Calculated properties

compound  symmetry  method  result
UPaBaO<sub>6</sub>  P2<sub>1</sub>2<sub>1</sub>2<sub>1</sub>, #19  r2SCAN+U  formation energy per atom -3.69 eV per atom
LaFe2Al2B  P4/mmm  PBE  calculated band gap E<sub>g</sub> 0.00 eV
Ra2LaBiO6  R-3  PBEsol, harmonic  lowest non-acoustic phonon frequency at Γ using the PBEsol functional (negative values denote imaginary modes) 15 cm⁻¹; highest zone-centre vibrational frequency in PBEsol neglecting LO–TO splitting 635 cm⁻¹; min ω<sub>ph</sub>(q) over cell-doubling q (PBEsol, < 0 if imaginary) 42 cm⁻¹; PBEsol minimum phonon frequency ω<sub>min</sub> (negative if imaginary, otherwise set to 0) 0 cm⁻¹; ω<sub>max</sub> (PBEsol phonons) 636 cm⁻¹; average phonon wavenumber in GGA-PBEsol 234 cm⁻¹
hexagonal Na<sub>3</sub>P  P6<sub>3</sub>/mmc, #194  DD-r2SCANH  calculated band gap E<sub>g</sub> 1.66 eV